Simulation summary

According to CCSD(T)//ωB97X-D3(BJ), the gas-phase dissociative ionization e⁻ + NtBu → tBu⁺ + N + 2 e⁻ (parent molecule: tert-butylnitrene) (remark: not checked against measurements) has a thermochemical threshold at 0 K of 9.79 eV.

According to B2GP-PLYP-D3(BJ)//ωB97X-D3(BJ), the gas-phase dissociative ionization e⁻ + ZrCl3(O2CH) → ZrCl3 + O2CH⁺ (rearranged) + 2 e⁻ (remark: not checked against measurements) has a thermochemical threshold at 0 K of 12.83 eV.

At the ωB97M-V//ωB97X-D3(BJ) level, the reaction TaCl<sub>4</sub>(OH)(g) + e⁻ → TaCl<sub>3</sub>(OH)⁺(g) + Cl(g) + 2e⁻ (remark: not checked against measurements) shows a thermochemical threshold at 0 K of 10.53 eV.

At the B2GP-PLYP-D3(BJ)//ωB97X-D3(BJ) level, the gas-phase ion-pair formation e⁻ + SiF4(py) → SiF3(py)⁺ + F⁻ + e⁻ (py: pyridine) (remark: not checked against measurements) shows a thermochemical threshold at 0 K of 8.03 eV.

According to PBE0-D3(BJ)//ωB97X-D3(BJ), the gas-phase dissociative ionization e⁻ + SnCl3(O2CH) → SnCl2(O2CH) + Cl⁺ + 2 e⁻ (remark: not checked against measurements) has a thermochemical threshold at 0 K of 16.38 eV.

At the ωB97M-V//ωB97X-D3(BJ) level, the gas-phase dissociative electron attachment e⁻ + HCOF → FCO⁻ (much stretched) + H (remark: not checked against measurements) shows a thermochemical threshold at 0 K of 1.92 eV.

According to B2GP-PLYP-D3(BJ)//ωB97X-D3(BJ), the gas-phase dissociative ionization e⁻ + ScCl3(PH3) → ScCl2(PH3)⁺ + Cl + 2 e⁻ (remark: not checked against measurements) has a thermochemical threshold at 0 K of 11.57 eV.

According to ωB97M-V//ωB97X-D3(BJ), the gas-phase dissociative electron attachment e⁻ + B(allyl)Me2 → BMe2⁻ + allyl (remark: not checked against measurements) has a thermochemical threshold at 0 K of 3.73 eV.

At the r²SCAN-D4//ωB97X-D3(BJ) level, the gas-phase dissociative electron attachment e⁻ + SnMe3(OSiMe3) → SnMe2(OSiMe3) + CH3⁻ (remark: not checked against measurements) shows a thermochemical threshold at 0 K of 2.78 eV.

According to PBE0-D3(BJ)//ωB97X-D3(BJ), the gas-phase dissociative electron attachment e⁻ + ZnCpEt → ZnEt + Cp⁻ (remark: not checked against measurements) has a thermochemical threshold at 0 K of 1.20 eV.

According to ωB97M-V//ωB97X-D3(BJ), the gas-phase dissociative electron attachment e⁻ + nBuSH → CH2CH2SH + C2H5⁻ (parent molecule: 1-butanethiol) (remark: not checked against measurements) has a thermochemical threshold at 0 K of 3.93 eV.

According to PBE0-D3(BJ)//ωB97X-D3(BJ), the gas-phase dissociative ionization e⁻ + TiCpBr → TiCp + Br⁺ + 2 e⁻ (remark: not checked against measurements; a ground state's spin is unsure) has a thermochemical threshold at 0 K of 16.59 eV.

At the B2GP-PLYP-D3(BJ)//ωB97X-D3(BJ) level, electron ionization of gaseous C<sub>3</sub>F<sub>3</sub> with neutral loss of CF<sub>2</sub> to leave C<sub>2</sub>F⁺ and 2 free electrons (parent molecule: trifluoropropargyl radical) (remark: not checked against measurements) shows a thermochemical threshold at 0 K of 15.30 eV.

According to r²SCAN-D4//ωB97X-D3(BJ), the gas-phase dissociative ionization e⁻ + Si(iPr)Cl3 → SiCl3 + iPr⁺ + 2 e⁻ (remark: not checked against measurements) has a thermochemical threshold at 0 K of 10.76 eV.

According to PBE0-D3(BJ)//ωB97X-D3(BJ), the process CHF₂OCH₃(g) + e⁻ → CH₃OCHF(g) + F⁺(g) + 2e⁻ (parent molecule: difluoromethyl methyl ether) has a thermochemical threshold at 0 K of 22.59 eV.

At the ωB97M-V//ωB97X-D3(BJ) level, the dissociative (e,2e) reaction of gas-phase GeH yielding Ge⁺ and atomic H (remark: not checked against measurements) shows a thermochemical threshold at 0 K of 10.46 eV.

At the PBE0-D3(BJ)//ωB97X-D3(BJ) level, the gas-phase dissociative ionization e⁻ + RuMeF → RuMe + F⁺ + 2 e⁻ (remark: not checked against measurements) shows a thermochemical threshold at 0 K of 21.92 eV.

At the CCSD(T)//ωB97X-D3(BJ) level, the gas-phase ion-pair formation e⁻ + GaHMeCl → GaMeCl⁺ + H⁻ + e⁻ (remark: not checked against measurements) shows a thermochemical threshold at 0 K of 9.63 eV.

At the B2GP-PLYP-D3(BJ)//ωB97X-D3(BJ) level, the gas-phase ion-pair formation e⁻ + MoSCl2 → MoSCl⁺ + Cl⁻ + e⁻ (remark: not checked against measurements; spin-contaminated) shows a thermochemical threshold at 0 K of 8.92 eV.

At the ωB97M-V//ωB97X-D3(BJ) level, the gas-phase dissociative electron attachment e⁻ + NiCl2(thf) → NiCl(thf)⁻ (as loosely held pieces) + Cl (thf: tetrahydrofuran) (remark: not checked against measurements; a ground state's spin is unsure) shows a thermochemical threshold at 0 K of 3.13 eV.

At the r²SCAN-D4//ωB97X-D3(BJ) level, the gas-phase dissociative electron attachment e⁻ + SiH2FCl → SiH2Cl + F⁻ (remark: not checked against measurements) shows a thermochemical threshold at 0 K of 3.13 eV.

At the ωB97M-V//ωB97X-D3(BJ) level, the gas-phase dissociative electron attachment e⁻ + WCp2H → WCpH + Cp⁻ (remark: not checked against measurements) shows a thermochemical threshold at 0 K of 3.63 eV.

At the r²SCAN-D4//ωB97X-D3(BJ) level, the gas-phase dissociative electron attachment e⁻ + MoCp(allyl)(CO)2 → Mo(allyl)(CO)2 + Cp⁻ (remark: not checked against measurements; a ground state's spin is unsure) shows a thermochemical threshold at 0 K of 2.90 eV.

According to ωB97M-V//ωB97X-D3(BJ), the gas-phase ion-pair formation e⁻ + TiCpMe → TiMe⁺ + Cp⁻ + e⁻ (remark: not checked against measurements; unsure, as CCSD(T) disagrees) has a thermochemical threshold at 0 K of 8.81 eV.

At the B2GP-PLYP-D3(BJ)//ωB97X-D3(BJ) level, the gas-phase dissociative ionization e⁻ + CMe → C + CH3⁺ + 2 e⁻ (remark: not checked against measurements) shows a thermochemical threshold at 0 K of 13.38 eV.

At the B2GP-PLYP-D3(BJ)//ωB97X-D3(BJ) level, the gas-phase dissociative electron attachment e⁻ + ZnEt(tBu) → Zn(tBu) + C2H5⁻ (remark: not checked against measurements) shows a thermochemical threshold at 0 K of 2.95 eV.

According to r²SCAN-D4//ωB97X-D3(BJ), the gas-phase dissociative ionization e⁻ + Sn(O)Me2 → Sn(O)Me⁺ (rearranged) + CH3 + 2 e⁻ (remark: not checked against measurements) has a thermochemical threshold at 0 K of 7.60 eV.

At the ωB97M-V//ωB97X-D3(BJ) level, the gas-phase ion-pair formation e⁻ + Sb(OEt) → Sb⁻ + OEt⁺ (rearranged) + e⁻ (remark: not checked against measurements) shows a thermochemical threshold at 0 K of 7.66 eV.

According to r²SCAN-D4//ωB97X-D3(BJ), dissociative electron attachment to gas-phase TiF<sub>2</sub>Cl<sub>2</sub> yielding TiFCl<sub>2</sub>⁻ + F (remark: not checked against measurements) has a thermochemical threshold at 0 K of 4.26 eV.

According to r²SCAN-D4//ωB97X-D3(BJ), the gas-phase EI fragmentation pathway Ge(NH<sub>2</sub>)<sub>2</sub> + e⁻ → [Ge(NH<sub>2</sub>)]⁺ + NH<sub>2</sub> + 2e⁻ (remark: not checked against measurements) has a thermochemical threshold at 0 K of 10.42 eV.

According to CCSD(T)//ωB97X-D3(BJ), electron-impact dissociative attachment of AlF(OH) gas forming Al(OH) and F⁻ (remark: not checked against measurements) has a thermochemical threshold at 0 K of 1.28 eV.

At the PBE0-D3(BJ)//ωB97X-D3(BJ) level, the gas-phase dissociative electron attachment e⁻ + In(O)Me → InO + CH3⁻ (remark: not checked against measurements) shows a thermochemical threshold at 0 K of 2.21 eV.